First-principles data

We ran r2SCAN ΔSCF on r2SCAN+rVV10 geometries on a surface Ti atom (bonded to H and 8 Si, and to Si of the adsorbate; 0.1 Å above the adsorbate-free surface's top heavy atom) beside intact adsorbed SiH2Cl2 on bare C54-TiSi2(001) (coverage 0.64 per nm²) (remark: its lab check passed, but had no case like this; the thin slab distorts; the surface is metastable, as it has a lower form; its calibration, in a metal, may not carry over; at best metastable, as a reacted form is lower) and found that its Ti 2p3/2 core-level binding energy (CLBE, Fermi-level reference, aligned to one measured peak) is 453.91 eV.
We ran r2SCAN ΔSCF on r2SCAN+rVV10 geometries on a surface Ti atom (bonded to 5 N, and to N of the adsorbate; 0.1 Å below the adsorbate-free surface's top heavy atom) beside intact adsorbed aniline on clean TiN(100) (adsorption density 0.86 nm⁻²) (remark: its lab check passed, but had no case like this; its calibration, in a metal, may not carry over) and found that its Ti 2p3/2 core-level binding energy (CLBE, Fermi-level reference, aligned to one measured peak) is 454.83 eV.